Q: What does r2SCAN meta-GGA give for SrB12H12 in P31c?
A: The Vzz at the Sr nucleus is -2.08 ×10²¹ V/m², the strontium electric field gradient (EFG) asymmetry parameter is 0.00, the unsigned quadrupole coupling constant (QCC) of Sr is 15.4 MHz and the maximum strontium nuclear quadrupole resonance (NQR) frequency is 2.56 MHz.

Task: estimate the r2SCAN meta-GGA result for tetragonal Au4Zn3Al in No. 139.
Answer: mean atoms-in-molecules (AIM) charge on Au -0.93 e, mean atoms-in-molecules (AIM) charge on Zn 0.61 e and mean atoms-in-molecules (AIM) charge on Al 1.87 e

Task: estimate the r²SCAN+rVV10 result for monoclinic CsMgScSe3 in No. 11.
Answer: average QTAIM atomic volume of Cs 37.9 Å^3, average QTAIM atomic volume of Mg 6.2 Å^3, average QTAIM atomic volume of Sc 11.2 Å^3 and average QTAIM atomic volume of Se 39.6 Å^3

Q: What does r²SCAN+SOC give for cubic NiCd in No. 227?
A: The spin magnetisation is 0.20 T.

Task: estimate the r2SCAN meta-GGA result for Ba2IrO4 in I4/mmm.
Answer: G-modulus 55.0 GPa, Young's modulus E 144 GPa, transverse contraction ratio 0.31, mass density 8.19 g cm⁻³, bulk modulus B 124 GPa and universal elastic anisotropy index 0.32

Q: What does r2SCAN meta-GGA give for AgGa8Al5 in I-4?
A: The ρ × λ (worst axis) is 15.4 ×10⁻¹⁶ Ω m².

Q: What does r2SCAN meta-GGA give for trigonal MgSbAsO6 in No. 163?
A: The effective hole mass parallel to the ab plane is 15 m_e and the hole effective mass along the c axis is 2.2 m_e.

Task: estimate the r2SCAN meta-GGA result for tetragonal Ti5Mn2Ga in No. 139.
Answer: ωp 2.35 eV, vF,rms 2.13 ×10⁵ m/s, ρ·λ 22.1 ×10⁻¹⁶ Ω m², minimum plasma frequency 2.12 eV, maximum plasma energy ħω_p 2.46 eV and ρ0λ along the best axis 20.0 ×10⁻¹⁶ Ω m²

Q: What does r²SCAN shifted to the HSE06 gap give for CsMgPdF5 in Imma?
A: The long-wavelength index of refraction is 1.57, the high-frequency relative permittivity is 2.46, the n at 589 nm is 1.58, the birefringence in the long-wavelength limit is 0.032, the optical birefringence at 589 nm is 0.035 and the Abbe number is 48.

Q: What does r2SCAN meta-GGA give for tetragonal ordered YMg0.75Cd0.25 in No. 123?
A: The occupation n_4d per Y atom is 2.4, the DOS-weighted average of E − EF over occupied Y 4d states is -1.17 eV, the occupation n_4d per Cd atom is 9.9 and the DOS-weighted average of E − EF over occupied Cd 4d states is -8.85 eV.

Task: estimate the r2SCAN meta-GGA result for the 193Ir Mössbauer effect in tetragonal V5Mo2Ir in No. 139.
Answer: iridium isomer shift referenced to metallic iridium 1.93 mm/s

Q: What does HSE06 hybrid DFT give for Ba3NbP4 in Pnma?
A: The theoretical E_gap is 0.00 eV.